Simulation summary

formula; space group; functional; computed band gap [eV]
InScO3; P63/mmc; B3LYP; 4.50